DFT results

formula; space group; case; theory; calculated E_g [eV]
cubic CaMgRb₂F₆; Fm-3m; +1% uniaxial strain along [001], other dimensions held; HSE06@PBE; 8.85